Calculated properties

Formula; Case; Functional; Remark; ΔE_B(In 1s, initial state) with respect to the pristine-film In average [eV]; ΔE_B(In 1s, initial state) with respect to the same site in the defect-free cell [eV]
amorphous InGaZnO4 quenched at 270 K/ps; "In atom (bonded to 6 O; 3.22 Å from the defect) at interstitial H (charge -1; as H on metal; nearest metals Ga at 1.7 Å, Zn at 1.8 Å, Zn at 2.6 Å, In at 3.0 Å and Ga at 3.1 Å)"; r2SCAN; "not checked against measurements; a learned potential made the glass; usually not the lowest form at this charge; without the cell's charged background, about 0.2 eV higher per unit of positive charge; with the core hole its sign may differ"; -0.05; -0.06